low quartz (SiO<sub>2</sub>), defect pair of an O monovacancy and an O monovacancy, total magnetic moment 0 μB for q = 0 and 1 μB for q = -1, metastable configuration at q = 0 by HISS (remark: this method missed its lab check) -> transition level above valence band (0/-1) 7.69 eV, transition level below conduction band (0/-1) 1.28 eV
Ir(hfac)(CO)2 adsorbed on Ir(211) precovered with 5.5 O per nm², 1.82 nm² cell, hfac: hexafluoroacetylacetonate by rev-vdW-DF2 (remark: the layer rearranges into a higher form than its reference, and a lower one may exist; the search may have missed a lower arrangement of the layer) -> net Bader charge on the adsorbate -0.29 e, work function change on adsorption -0.23 eV, highest harmonic wavenumber of the adsorbate 3054 cm-1
(110) surface of germanium with every outermost atom terminated by a single hydrogen atom, etch step (*Ge)(*GeH)GeF2 + H2O(g) → (*GeH)GeF2(OH) + *GeH (H2O breaking the Ge-Ge back bond; once the site has reacted with 1 HF), 1.36 nm² surface cell by HSE06-D3(BJ)//r2SCAN+rVV10 (remark: not checked against measurements) -> adsorption energy before reaction (negative if bound) -0.25 eV, reaction energy (from the separated reactants to the product) -0.19 eV
non-crystalline Ga-Zn oxide of metal composition Ga:Zn = 5:1, Ga atom (bonded to 5 O; 3.85 Å from the defect) at an O vacancy (charge 0; the missing O was bonded to 3 Ga; nearest metals Ga at 1.5 Å, Ga at 1.7 Å, Ga at 2.9 Å, Ga at 3.0 Å and Zn at 3.5 Å) by LAK on r2SCAN geometries (remark: such values missed their lab check; a learned potential made the glass) -> quadrupole coupling C_Q of ⁷¹Ga 13.0 MHz